With r²SCAN+rVV10, we obtain for TiGeSe3 in Pnma a hole effective mass along b of 0.50 m_e, a mh* along a of 0.71 m_e and a c-axis hole effective mass of 3.2 m_e.
Calculations on RbAg₂AsS₄ in I4̄2m, tetragonal with r²SCAN+rVV10 yield an effective mass of holes in the a–b plane of 0.56 m_e and a c-axis hole effective mass of 0.80 m_e.
With r²SCAN+U, we obtain for SrCuCoF₆ in C2, monoclinic an effective mass of holes in the [101̄] direction of 17 m_e.
With r²SCAN, we obtain for Li₄HfRuO₆ in C2, monoclinic a mh* along a of 2.2 m_e and a hole effective mass along b of 23 m_e.
Calculations on Zr11VO24 in Pmm2 with r²SCAN+U yield a mh* along a of 12 m_e.
With r²SCAN+U+rVV10, we obtain for MnNpCl5 in C2/c an effective mass of holes in the [101] direction of 1.5 m_e.
With r²SCAN, we obtain for Cs₂KNa₂ReO₆ in C2/m, monoclinic a hole effective mass at 5° from [101] of 3.3 m_e, a hole effective mass along b of 7.8 m_e and a hole effective mass at 14° from [101̄] of 39 m_e.
With r²SCAN, we obtain for Sr₂IrO₅ in Pnma, orthorhombic a hole effective mass along b of 1.3 m_e, a mh* along a of 6.8 m_e and a c-axis hole effective mass of 28 m_e.
Calculations on CsSrVSe₄ in P2₁/m, monoclinic with r²SCAN+rVV10 yield a hole effective mass along b of 0.43 m_e, a mh* along a of 2.9 m_e and an out-of-plane hole effective mass (⊥ ab) of 34 m_e.
Calculations on Cu₁₀MgO₂(PO₄)₆ in P1̄, triclinic with r²SCAN yield a hole effective mass at 16° from [11̄0] of 23 m_e and a hole effective mass at 22° from the a* axis of 32 m_e.
With r²SCAN, we obtain for RbMnAsO in Pmc2₁, orthorhombic a c-axis hole effective mass of 0.28 m_e, a mh* along a of 5.5 m_e and a hole effective mass along b of 6.6 m_e.
Calculations on ZnP₄O₁₁ in P2₁/c, monoclinic with r²SCAN yield a hole effective mass at 3° from the a axis of 2.6 m_e and a hole eff. mass (3° from ab-plane normal) of 8.3 m_e.